Task: estimate the r2SCAN+SOC result for Mg4La2PtCu (Amm2, #38).
Answer: ΔHf -0.46 eV per atom